Relaxed structures from a DFT study of Ni substituting for Ru at the coincidence interface of RuAl(110) with N-terminated TiN(111)

They can include metastable forms and reference structures, such as a clean host or a free molecule. Learned potentials proposed many of the starting structures, and made any amorphous part.

A periodic cell (Al78N84NiRu77Ti63), relaxed in r2SCAN with the first 68 atoms held:
303
Lattice="-2.9827 8.4365 0 -17.8964 -4.2182 0 0.0428 -0.6317 20.9972" pbc="T T T"
Ti -6.276 -0.769 17.341
Ti -1.321 0.802 17.264
Ti -15.205 1.019 17.34
Ti -4.257 1.421 17.283
Ti -18.213 1.636 17.342
Ti -11.225 5.445 17.327
Ti -3.301 6.458 17.33
Ti -16.229 -4.036 17.393
Ti -11.24 -2.417 17.398
Ti -17.233 -1.185 17.447
Ti -9.238 -0.168 17.371
Ti -12.188 0.432 17.402
Ti -7.21 2.055 17.411
Ti -16.2 3.789 17.416
Ti -5.223 4.242 17.444
Ti -8.235 4.855 17.353
Ti -6.272 7.06 17.384
Ti -14.247 -1.791 17.511
Ti -10.185 2.658 17.452
Ti -13.209 3.204 17.458
Ti -2.273 3.633 17.485
N -17.883 -4.485 18.329
N -19.894 1.172 18.316
N -3.921 3.05 18.325
N -17.866 3.3 18.32
N -6.909 3.782 18.322
N -18.877 -1.853 18.401
N -2.942 0.342 18.428
N -14.887 2.618 18.404
N -9.933 4.431 18.433
N -4.916 5.973 18.383
N -15.898 -2.361 18.492
N -10.828 -0.698 18.526
N -16.986 0.495 18.493
N -5.899 0.877 18.505
N -8.864 1.602 18.53
N -11.845 2.06 18.506
N -12.892 4.904 18.521
N -12.853 -2.908 18.565
N -7.933 -1.406 18.616
N -13.88 -0.031 18.613
N -7.905 6.545 18.618
Ru -12.301 -0.96 19.931
Ru -15.267 -0.964 19.99
Ru -9.402 -0.799 20.03
Ru -6.415 -0.804 19.986
Al -1.974 1.276 20.005
Ru -18.279 -0.886 20.083
Ru -3.489 -0.833 20.1
Al -13.861 1.266 20.127
Ru -9.4 3.31 20.069
Ru -12.399 3.364 20.076
Al -10.833 5.459 20.068
Al -16.813 -3.007 20.161
Al -10.811 -3.02 20.215
Al -19.839 1.221 20.199
Al -16.813 1.253 20.227
Al -10.934 1.277 20.153
Al -7.927 1.266 20.227
Al -4.974 1.277 20.187
Ru -18.278 3.332 20.22
Ru -3.528 3.348 20.229
Ru -15.349 3.351 20.187
Ru -6.46 3.392 20.171
Al -7.901 5.463 20.235
Al -4.966 5.511 20.235
Ru -3.383 7.598 20.181
Al -13.825 -3.034 20.267
Ru -18.411 -2.361 1.169
Ru -15.412 -2.362 1.22
Ru -12.382 -2.337 1.229
Al -16.875 -0.257 1.246
Al -13.908 -0.262 1.248
Ru -15.364 1.831 1.181
Ru -12.412 1.831 1.157
Ru -9.447 1.829 1.209
Ru -18.371 1.861 1.208
Ru -6.458 1.861 1.22
Ru -3.456 1.891 1.182
Al -13.863 3.97 1.245
Al -10.92 3.962 1.206
Ru -12.384 6.109 1.183
Ru -9.461 6.093 1.154
Ru -6.479 6.091 1.247
Ru -3.478 6.079 1.213
Al -10.93 -0.247 1.269
Al -7.913 -0.242 1.28
Al -4.965 -0.233 1.273
Al -2.027 -0.243 1.261
Al -19.9 3.966 1.309
Al -16.866 3.97 1.316
Al -7.975 3.968 1.272
Al -4.989 3.983 1.349
Al -1.934 3.981 1.268
Al -16.914 -2.364 3.33
Al -13.896 -2.362 3.342
Al -10.897 -2.363 3.336
Ru -15.403 -0.257 3.34
Ru -12.416 -0.25 3.346
Al -10.934 1.85 3.332
Al -19.869 1.865 3.343
Al -16.88 1.858 3.331
Al -13.898 1.852 3.325
Al -7.939 1.853 3.344
Al -4.946 1.866 3.342
Al -1.988 1.862 3.331
Ru -15.379 3.962 3.345
Ru -12.404 3.959 3.32
Ru -9.443 3.962 3.323
Al -10.917 6.073 3.327
Al -7.969 6.076 3.334
Al -4.963 6.075 3.347
Ru -18.377 -0.252 3.355
Ru -9.423 -0.259 3.361
Ru -6.445 -0.248 3.354
Ru -3.476 -0.244 3.359
Ru -18.378 3.972 3.372
Ru -6.468 3.963 3.379
Ru -3.456 3.967 3.373
Ru -3.488 8.191 3.36
Ru -15.395 -2.371 5.436
Ru -12.39 -2.375 5.441
Ru -9.422 1.86 5.429
Al -10.923 3.955 5.437
Ru -9.442 6.07 5.448
Ru -6.459 6.075 5.444
Ru -18.402 -2.362 5.452
Al -16.893 -0.258 5.478
Al -13.906 -0.261 5.457
Al -10.919 -0.255 5.451
Al -7.921 -0.255 5.469
Al -4.968 -0.253 5.476
Al -2.002 -0.252 5.468
Ru -18.375 1.856 5.463
Ru -15.393 1.854 5.452
Ru -12.426 1.874 5.454
Ru -6.438 1.859 5.471
Ru -3.478 1.862 5.483
Al -19.876 3.966 5.464
Al -16.855 3.963 5.478
Al -13.903 3.959 5.451
Al -7.956 3.966 5.463
Al -4.951 3.969 5.478
Al -1.981 3.968 5.485
Ru -12.404 6.044 5.453
Ru -3.468 6.075 5.457
Al -16.914 -2.371 7.487
Al -13.861 -2.37 7.497
Al -10.88 -2.367 7.528
Al -13.945 1.834 7.538
Al -10.896 1.833 7.455
Al -7.915 1.853 7.524
Al -10.91 6.066 7.525
Al -7.981 6.062 7.523
Al -4.956 6.067 7.536
Ru -15.402 -0.266 7.599
Ru -12.406 -0.255 7.574
Ru -9.41 -0.278 7.553
Ru -6.425 -0.266 7.647
Ru -3.5 -0.288 7.618
Ru -0.514 -0.281 7.574
Ru -18.413 -0.23 7.625
Al -19.864 1.865 7.554
Al -16.893 1.86 7.554
Al -4.965 1.862 7.594
Al -2.016 1.851 7.559
Ni -12.424 3.944 7.574
Ru -18.354 3.963 7.586
Ru -15.317 3.959 7.633
Ru -9.468 3.96 7.58
Ru -6.445 3.992 7.593
Ru -3.47 3.991 7.647
Ru -12.317 1.885 9.529
Al -19.901 4.004 9.529
Ru -9.397 -2.467 9.633
Ru -18.382 -2.391 9.616
Ru -15.448 -2.358 9.579
Ru -12.442 -2.408 9.624
Al -16.921 -0.289 9.57
Al -10.889 -0.314 9.562
Al -7.956 -0.283 9.56
Al -13.876 -0.24 9.599
Al -2.05 -0.228 9.585
Ru -9.388 1.802 9.623
Al -10.894 3.915 9.615
Al -7.931 3.923 9.564
Al -4.911 3.912 9.642
Al -16.907 3.981 9.63
Al -5.015 -0.269 9.728
Ru -3.442 1.828 9.723
Ru -15.458 1.854 9.716
Ru -6.445 1.883 9.725
Al -1.973 3.919 9.681
Ru -18.463 1.936 9.812
Al -13.857 3.894 9.8
Ru -9.438 5.991 9.807
Ru -6.442 5.985 9.766
Ru -3.541 6.148 9.861
N -7.932 -1.335 11.19
N -0.007 -0.31 11.225
N -1.967 5.241 11.182
N -7.915 6.618 11.173
N -2.949 0.3 11.277
N -16.751 0.501 11.29
N -3.998 3.145 11.29
N -17.841 3.351 11.301
N -6.979 3.609 11.261
N -9.945 4.332 11.291
N -5.014 5.911 11.267
N -18.854 -1.619 11.386
N -10.932 -0.757 11.417
N -5.911 0.777 11.364
N -14.864 2.845 11.393
N -12.9 4.873 11.373
N -12.878 -2.956 11.472
N -15.876 -2.306 11.474
N -13.849 -0.18 11.483
N -8.934 1.433 11.475
N -11.926 2.168 11.464
Ti -10.623 0.974 12.346
Ti -13.565 1.579 12.3
Ti -2.635 2.004 12.338
Ti -16.508 2.179 12.348
Ti -5.659 2.55 12.343
Ti -19.494 2.784 12.287
Ti -14.53 -3.409 12.403
Ti -17.541 -2.795 12.383
Ti -9.57 -1.846 12.39
Ti -7.611 0.353 12.438
Ti -8.634 3.158 12.383
Ti -3.653 4.776 12.394
Ti -6.603 5.376 12.427
Ti -4.603 7.627 12.4
Ti -12.544 -1.244 12.47
Ti -15.529 -0.642 12.456
Ti -4.62 -0.235 12.466
Ti -18.539 -0.027 12.456
Ti -11.584 3.791 12.522
Ti -14.522 4.412 12.526
Ti -9.569 5.981 12.451
N -1.315 0.849 13.639
N -18.193 1.667 13.627
N -2.297 3.662 13.646
N -5.279 4.233 13.635
N -3.288 6.458 13.605
N -6.277 7.038 13.641
N -16.224 -4.011 13.668
N -11.219 -2.374 13.748
N -14.212 -1.802 13.745
N -17.199 -1.171 13.69
N -6.277 -0.791 13.685
N -9.25 -0.186 13.713
N -12.223 0.434 13.738
N -15.202 1.051 13.696
N -4.286 1.444 13.656
N -7.261 2.025 13.68
N -10.238 2.63 13.714
N -13.214 3.23 13.742
N -16.204 3.841 13.735
N -8.252 4.839 13.65
N -11.229 5.47 13.691
Ti -17.867 -4.541 14.817
Ti -2.969 0.265 14.841
Ti -15.883 -2.302 14.933
Ti -18.879 -1.707 14.867
Ti -7.907 -1.323 14.905
Ti -10.86 -0.72 14.928
Ti -13.876 -0.128 14.938
Ti -16.872 0.498 14.897
Ti -5.947 0.881 14.889
Ti -19.866 1.123 14.858
Ti -8.914 1.503 14.926
Ti -11.903 2.098 14.938
Ti -14.861 2.701 14.926
Ti -3.942 3.113 14.856
Ti -17.859 3.296 14.862
Ti -6.929 3.712 14.869
Ti -9.894 4.33 14.908
Ti -4.981 5.931 14.866
Ti -7.937 6.532 14.888
Ti -12.894 -2.903 14.98
Ti -12.876 4.949 14.954
N -1.642 -0.851 16.046
N -14.535 -3.432 16.127
N -17.538 -2.848 16.061
N -4.617 -0.257 16.103
N -18.539 -0.057 16.099
N -7.592 0.372 16.144
N -13.548 1.549 16.149
N -2.632 1.981 16.052
N -16.542 2.166 16.105
N -5.605 2.581 16.08
N -19.53 2.795 16.052
N -8.582 3.186 16.116
N -11.557 3.766 16.139
N -3.621 4.78 16.057
N -6.593 5.397 16.08
N -9.566 6.003 16.111
N -9.567 -1.827 16.154
N -12.555 -1.247 16.189
N -15.548 -0.673 16.166
N -10.564 0.978 16.159
N -14.53 4.364 16.156

A periodic cell (Al78N84NiRu77Ti63), relaxed in r2SCAN with the first 68 atoms held:
303
Lattice="-2.9827 8.4365 0 -17.8964 -4.2182 0 0.0428 -0.6317 20.9972" pbc="T T T"
Ti -6.276 -0.769 17.341
Ti -1.321 0.802 17.264
Ti -15.205 1.019 17.34
Ti -4.257 1.421 17.283
Ti -18.213 1.636 17.342
Ti -11.225 5.445 17.327
Ti -3.301 6.458 17.33
Ti -16.229 -4.036 17.393
Ti -11.24 -2.417 17.398
Ti -17.233 -1.185 17.447
Ti -9.238 -0.168 17.371
Ti -12.188 0.432 17.402
Ti -7.21 2.055 17.411
Ti -16.2 3.789 17.416
Ti -5.223 4.242 17.444
Ti -8.235 4.855 17.353
Ti -6.272 7.06 17.384
Ti -14.247 -1.791 17.511
Ti -10.185 2.658 17.452
Ti -13.209 3.204 17.458
Ti -2.273 3.633 17.485
N -17.883 -4.485 18.329
N -19.894 1.172 18.316
N -3.921 3.05 18.325
N -17.866 3.3 18.32
N -6.909 3.782 18.322
N -18.877 -1.853 18.401
N -2.942 0.342 18.428
N -14.887 2.618 18.404
N -9.933 4.431 18.433
N -4.916 5.973 18.383
N -15.898 -2.361 18.492
N -10.828 -0.698 18.526
N -16.986 0.495 18.493
N -5.899 0.877 18.505
N -8.864 1.602 18.53
N -11.845 2.06 18.506
N -12.892 4.904 18.521
N -12.853 -2.908 18.565
N -7.933 -1.406 18.616
N -13.88 -0.031 18.613
N -7.905 6.545 18.618
Ru -12.301 -0.96 19.931
Ru -15.267 -0.964 19.99
Ru -9.402 -0.799 20.03
Ru -6.415 -0.804 19.986
Al -1.974 1.276 20.005
Ru -18.279 -0.886 20.083
Ru -3.489 -0.833 20.1
Al -13.861 1.266 20.127
Ru -9.4 3.31 20.069
Ru -12.399 3.364 20.076
Al -10.833 5.459 20.068
Al -16.813 -3.007 20.161
Al -10.811 -3.02 20.215
Al -19.839 1.221 20.199
Al -16.813 1.253 20.227
Al -10.934 1.277 20.153
Al -7.927 1.266 20.227
Al -4.974 1.277 20.187
Ru -18.278 3.332 20.22
Ru -3.528 3.348 20.229
Ru -15.349 3.351 20.187
Ru -6.46 3.392 20.171
Al -7.901 5.463 20.235
Al -4.966 5.511 20.235
Ru -3.383 7.598 20.181
Al -13.825 -3.034 20.267
Ru -18.402 -2.351 1.167
Ru -15.402 -2.353 1.219
Ru -12.374 -2.329 1.231
Al -13.898 -0.253 1.247
Al -16.864 -0.248 1.245
Ru -15.356 1.84 1.182
Ru -12.406 1.841 1.16
Ru -9.442 1.84 1.209
Ru -18.363 1.871 1.206
Ru -6.452 1.869 1.217
Ru -3.447 1.898 1.178
Al -13.856 3.979 1.248
Al -10.913 3.972 1.209
Ru -12.378 6.119 1.185
Ru -9.455 6.102 1.156
Ru -6.472 6.097 1.245
Ru -3.469 6.087 1.209
Al -10.922 -0.239 1.267
Al -7.906 -0.234 1.278
Al -4.957 -0.225 1.272
Al -2.017 -0.235 1.257
Al -19.891 3.976 1.306
Al -16.852 3.979 1.32
Al -7.972 3.977 1.276
Al -4.98 3.99 1.345
Al -1.923 3.99 1.264
Al -16.896 -2.344 3.327
Al -13.881 -2.345 3.344
Al -10.878 -2.344 3.345
Ru -15.385 -0.236 3.34
Ru -12.396 -0.235 3.349
Al -19.853 1.883 3.338
Al -16.864 1.879 3.327
Al -13.881 1.871 3.326
Al -10.92 1.87 3.33
Al -7.919 1.873 3.338
Al -4.93 1.88 3.335
Al -1.969 1.879 3.326
Ru -12.388 3.98 3.328
Ru -9.435 3.979 3.336
Al -10.906 6.092 3.328
Al -7.956 6.09 3.332
Al -4.937 6.091 3.33
Ru -18.36 -0.233 3.35
Ru -9.409 -0.236 3.363
Ru -6.431 -0.232 3.352
Ru -3.458 -0.228 3.353
Ru -18.362 3.991 3.369
Ru -15.356 3.985 3.358
Ru -6.45 3.979 3.373
Ru -3.436 3.983 3.363
Ru -3.47 8.21 3.355
Ru -18.375 -2.334 5.446
Ru -15.374 -2.339 5.436
Ru -15.377 1.888 5.448
Ru -12.398 1.888 5.442
Ru -9.39 1.884 5.422
Ru -9.425 6.1 5.449
Ru -6.415 6.1 5.416
Ru -12.37 -2.339 5.451
Ru -9.392 -2.342 5.466
Al -16.871 -0.227 5.472
Al -13.885 -0.228 5.46
Al -10.891 -0.225 5.466
Al -7.894 -0.224 5.476
Al -4.942 -0.232 5.464
Al -1.974 -0.222 5.462
Ru -18.353 1.887 5.459
Ru -6.413 1.887 5.462
Ru -3.454 1.887 5.47
Al -19.852 3.995 5.458
Al -16.841 3.997 5.477
Al -13.863 3.992 5.49
Al -10.916 3.987 5.476
Al -7.92 3.996 5.455
Al -4.918 3.992 5.462
Al -1.956 3.995 5.475
Ru -3.443 6.103 5.452
Al -16.883 -2.331 7.487
Al -13.847 -2.319 7.502
Al -10.857 -2.327 7.548
Al -13.926 1.888 7.534
Al -10.844 1.883 7.457
Al -7.876 1.882 7.531
Al -1.985 1.884 7.544
Al -7.889 6.089 7.452
Al -4.92 6.102 7.528
Ru -3.471 -0.254 7.609
Ru -18.384 -0.197 7.614
Ru -15.377 -0.219 7.595
Ru -12.378 -0.202 7.588
Ru -9.365 -0.236 7.574
Ru -6.385 -0.243 7.648
Ru -0.481 -0.245 7.566
Al -19.841 1.898 7.553
Al -16.881 1.896 7.552
Al -4.932 1.888 7.585
Ru -18.337 4.002 7.587
Ru -15.345 4.003 7.636
Ru -9.375 4.009 7.588
Ru -6.388 4.008 7.573
Ru -3.437 4.021 7.633
Al -10.872 6.095 7.587
Ru -12.38 3.983 7.675
Al -19.879 4.045 9.532
Ru -18.364 -2.345 9.612
Ru -15.43 -2.317 9.589
Ru -12.432 -2.347 9.627
Al -7.889 -0.294 9.603
Al -16.897 -0.241 9.566
Al -13.863 -0.184 9.598
Al -10.86 -0.239 9.555
Al -1.996 -0.173 9.572
Ru -9.35 1.85 9.63
Ru -12.269 1.928 9.561
Al -4.873 3.945 9.635
Al -7.837 3.961 9.559
Al -10.752 4.085 9.633
Ni -9.09 6.059 9.55
Al -4.951 -0.211 9.747
Ru -15.427 1.908 9.704
Ru -6.408 1.9 9.719
Ru -3.412 1.863 9.705
Al -16.895 4.033 9.653
Al -1.95 3.961 9.659
Ru -6.351 6.049 9.746
Ru -9.41 -2.344 9.754
Ru -18.433 1.971 9.804
Al -13.866 3.965 9.812
Ru -3.496 6.179 9.869
N -7.994 6.604 11.137
N -0.025 -0.317 11.214
N -2.995 0.291 11.244
N -1.956 5.239 11.178
N -8.018 -1.308 11.263
N -16.774 0.483 11.316
N -4.005 3.138 11.289
N -17.847 3.355 11.308
N -6.998 3.585 11.28
N -5.004 5.877 11.257
N -18.864 -1.638 11.394
N -10.937 -0.784 11.387
N -5.928 0.786 11.369
N -14.878 2.838 11.41
N -9.98 4.272 11.371
N -12.924 4.857 11.384
N -12.881 -2.977 11.466
N -15.891 -2.319 11.476
N -13.861 -0.19 11.482
N -8.941 1.42 11.48
N -11.935 2.134 11.481
Ti -13.588 1.565 12.314
Ti -2.646 1.996 12.337
Ti -16.527 2.166 12.348
Ti -19.51 2.775 12.275
Ti -9.567 5.988 12.32
Ti -14.539 -3.414 12.405
Ti -17.551 -2.804 12.389
Ti -9.584 -1.856 12.439
Ti -10.628 0.958 12.356
Ti -5.662 2.548 12.353
Ti -8.66 3.155 12.395
Ti -3.67 4.765 12.402
Ti -6.629 5.357 12.387
Ti -4.626 7.613 12.385
Ti -12.55 -1.259 12.461
Ti -15.538 -0.653 12.458
Ti -4.644 -0.243 12.472
Ti -18.547 -0.039 12.459
Ti -7.623 0.343 12.455
Ti -11.611 3.779 12.512
Ti -14.551 4.391 12.56
N -1.329 0.834 13.634
N -18.205 1.661 13.63
N -2.308 3.653 13.646
N -5.293 4.23 13.632
N -8.267 4.837 13.633
N -3.297 6.453 13.599
N -6.288 7.027 13.623
N -16.233 -4.019 13.67
N -14.22 -1.808 13.745
N -17.209 -1.181 13.694
N -6.292 -0.811 13.665
N -9.268 -0.189 13.732
N -12.232 0.419 13.742
N -15.212 1.041 13.701
N -4.298 1.435 13.654
N -7.272 2.015 13.694
N -10.251 2.613 13.731
N -16.216 3.834 13.74
N -11.247 5.457 13.695
N -11.237 -2.381 13.759
N -13.225 3.218 13.753
Ti -17.877 -4.548 14.812
Ti -2.978 0.259 14.837
Ti -15.893 -2.309 14.935
Ti -18.889 -1.714 14.866
Ti -7.909 -1.333 14.906
Ti -10.874 -0.728 14.938
Ti -13.882 -0.136 14.936
Ti -16.878 0.488 14.899
Ti -5.957 0.876 14.897
Ti -19.872 1.115 14.858
Ti -8.922 1.492 14.947
Ti -11.911 2.089 14.943
Ti -14.87 2.688 14.936
Ti -3.948 3.102 14.857
Ti -17.865 3.292 14.864
Ti -6.928 3.703 14.871
Ti -9.909 4.335 14.899
Ti -4.991 5.927 14.859
Ti -7.951 6.524 14.869
Ti -12.901 -2.904 14.984
Ti -12.901 4.936 14.97
N -1.65 -0.854 16.044
N -19.537 2.791 16.05
N -14.545 -3.437 16.129
N -17.542 -2.853 16.06
N -4.62 -0.264 16.099
N -18.545 -0.061 16.099
N -7.592 0.367 16.148
N -2.636 1.974 16.052
N -16.551 2.16 16.107
N -5.609 2.58 16.081
N -8.586 3.188 16.113
N -11.561 3.764 16.138
N -3.627 4.777 16.054
N -6.601 5.396 16.075
N -9.569 5.998 16.108
N -9.572 -1.833 16.157
N -12.564 -1.25 16.194
N -15.552 -0.677 16.167
N -10.569 0.975 16.162
N -13.553 1.542 16.152
N -14.54 4.356 16.164
